When the Al1 Mg3 Zn1(110) surface (C2/m, monoclinic) (slab thickness = 8.4 Å) is calculated with HSE, the near-Fermi-level density of states (DOS, window half-width ≈ 0.2 eV) is 0.402 states/eV per atom.

When the Fe1 Ge1 Nb1(010) surface (Pnma, orthorhombic) (slab thickness = 9.5 Å) is calculated with r²SCAN+rVV10, the near-Fermi-level density of states (DOS, window half-width ≈ 0.2 eV) is 0.611 states/eV per atom, the spin polarization around the Fermi energy is -29.83 % and the largest atomic spin magnetic moment is 3.016 μ_B.